We ran DFT (r2SCAN) on Ag2MgZrO4 in P2/m and found that its total magnetic moment per atom is 0.00 Bohr magnetons per atom.
When AlO(NO3) in P2/c is calculated with r²SCAN+rVV10, the density is 2.77 g cm⁻³, the formation energy ΔEcp relative to the most competing phases is 47 meV atom⁻¹ and the energy of cohesion is 4.80 eV atom⁻¹.
When Li2Lu3Si3 in Cmcm is calculated with DFT (r2SCAN), the computed energy band gap is 0.00 eV.
In experiments on Na2O7Se2 (phase not stated), the formation enthalpy is -1327.1 kJ/mol, or -1.2504 eV/atom (single crystal, 298.15 K, from reaction with lead nitrate solution, solution calorimetry). We ran hybrid DFT (HSE06) on Na2O7Se2 in C2/c and found that its formation energy per atom is -1.04 eV atom⁻¹.
We ran DFT (r2SCAN) on B4Fe3MnPt in P4_2mc and found that its current spin polarization along the optimal direction is 6 %, its max. AM spin splitting is 0.77 eV, its average altermagnetic spin splitting is 0.132 eV and its energy gain of the most stable altermagnetic configuration over the lowest non-altermagnetic one is 11.5 meV per magnetic atom.
We ran hybrid DFT (HSE06) on Ba2K7Se15Ta3 in P2_1 and found that its computed energy band gap is 0.50 eV.
When Sn2W3O8 in R3m (no spin) is calculated with r²SCAN+rVV10, the density is 7.85 g cm⁻³ and the energy of cohesion is 6.14 eV atom⁻¹.
We ran DFT (r2SCAN) on Ni2SiTa in Cmcm and found that its density is 10.77 g cm⁻³, its formation energy ΔEcp relative to the most competing phases is 100 meV atom⁻¹, its energy of cohesion is 6.01 eV atom⁻¹ and its density of states at the Fermi level is 0.61 per eV per atom.
When MnNTi3Zn2 in Fd-3m is calculated with DFT (PBEsol), the volume is 12.8 A^3/atom.
We ran r²SCAN+rVV10 on As4PtSi2 in P2/m and found that its density is 6.15 g cm⁻³, its formation energy ΔEcp relative to the most competing phases is 34 meV atom⁻¹ and its energy of cohesion is 4.29 eV atom⁻¹.
We ran DFT (r2SCAN) on the Cd3Cr8NiS16 (113) surface in Cc (remark: may be polar) and found that its specific surface energy is 0.83 J/m².
When LaMgO4Y in P2_1/m is calculated with r²SCAN+rVV10, the density is 5.42 g cm⁻³, the formation energy ΔEcp relative to the most competing phases is 47 meV atom⁻¹ and the energy of cohesion is 6.67 eV atom⁻¹.
We ran r²SCAN+U on GeO4Ru in P2_1/c and found that its maximum local magnetic moment is 1.13 μB, its net magnetization is 0.00 T and its energy advantage of parallel spin alignment over the best alternative arrangement is -112 meV per magnetic atom.
When Sc3N in R-3 is calculated with DFT (r2SCAN), the formation energy per atom is -1.03 eV atom⁻¹.
When ThFe2B2 in I4/mmm is calculated with DFT (r2SCAN), the density is 9.32 g cm⁻³, the formation energy ΔEcp relative to the most competing phases is 61 meV atom⁻¹, the energy of cohesion is 5.81 eV atom⁻¹ and the density of states at the Fermi level is 0.46 per eV per atom.
When BCoNb in Cmcm is calculated with DFT (r2SCAN), the density is 8.03 g cm⁻³, the formation energy ΔEcp relative to the most competing phases is 62 meV atom⁻¹, the energy of cohesion is 6.29 eV atom⁻¹ and the density of states at the Fermi level is 0.44 per eV per atom.
We ran DFT (PBEsol) on FePtSi2 in Pmn2_1 and found that its formation energy per atom is -0.60 eV atom⁻¹.
We ran hybrid DFT (HSE06) on CaAl24O36 in Amm2 and found that its volume is 9.8 A^3/atom.
When SrCO3 (strontium carbonate) in P-62c is calculated with a fit to the RPA's screening (on r²SCAN's bands), the inverse screening radius is 1.36 Å⁻¹.
When N5U3 in R-3m is calculated with DFT (r2SCAN), the total magnetic moment per atom is 0.38 Bohr magnetons per atom.
We ran DFT (r2SCAN) on B4CoTi in Cmmm and found that its formation energy per atom is -0.53 eV atom⁻¹.
We ran r²SCAN+DMFT at 600 K with a fixed double counting, paramagnetic on V3Te2 in I4/mmm and found that its band gap of the paramagnetic state from DMFT is 0.0 eV, its m*/m_band (DMFT) is 1.30, its Sommerfeld constant per formula unit calculated within DMFT is 11.9 mJ/(mol K²), its max. local √⟨m_z²⟩ (DMFT) is 1.92 μB and its maximum persistent local moment μ_loc (one Cartesian component, paramagnetic DMFT) is 0.23 μB.
When S4Zn2Zr in P3m1 is calculated with r²SCAN+rVV10, the density is 3.98 g cm⁻³, the formation energy ΔEcp relative to the most competing phases is 21 meV atom⁻¹, the energy of cohesion is 4.40 eV atom⁻¹ and the density of states at the Fermi level is 0.05 per eV per atom.
We ran r²SCAN+U on the triclinic nickel(II) metavanadate (100) surface and found that its specific surface energy is 0.72 J/m².
When IrMg3O5 in Pmmm is calculated with DFT (r2SCAN), the formation energy per atom is -2.05 eV atom⁻¹.
When CLaMn in P4/nmm is calculated with r²SCAN+rVV10, the volume is 17.4 A^3/atom.
We ran r²SCAN+rVV10 on CrZn3P4 in Pc and found that its total magnetic moment per atom is 0.00 Bohr magnetons per atom.
When Cu2La2O5 in P2/c is calculated with r²SCAN+U (remark: not an altermagnet), the current spin polarization along the optimal direction is 0.00 %, the max. AM spin splitting is 0.00 eV and the average altermagnetic spin splitting is 0.000 eV.
When CuNbO3 in C2/m is calculated with vdW-DF-cx, the density is 4.98 g cm⁻³ and the formation energy ΔEcp relative to the most competing phases is 42 meV atom⁻¹.
We ran DFT (r2SCAN) on BO8PZr2 in I-4 and found that its total magnetic moment per atom is 0.00 Bohr magnetons per atom.
We ran r²SCAN+rVV10 on Al2O5Sn2 in P2_1/c and found that its formation energy per atom is -2.47 eV atom⁻¹.
We ran DFT (r2SCAN) on Al3C2Zr5 in Cmcm (NM calculation) and found that its volume is 17.3 A^3/atom.